Simulation summary

Formula	Case	Method	Remark	Bader charge of C (ground state) [e]	Bader charge of C (with the core hole, counting its charge) [e]	Adsorbate's gain of Bader electrons with the core hole (which overstates the charge transfer)
a-SiO2 with OH coverage of 4.1 nm⁻²	C atom (in a molecule with no bond to the surface; bonded to 3 H and C; one of 2 alike) of intact adsorbed Hf(MeCp)2Me(OMe), adsorbed at a surface density of 0.69 × 10¹⁴ per cm²	r2SCAN on r2SCAN+rVV10 geometries	one small patch, and a learned potential made the glass; the surface is metastable, as it has a lower form	-0.08	-1.15	0.05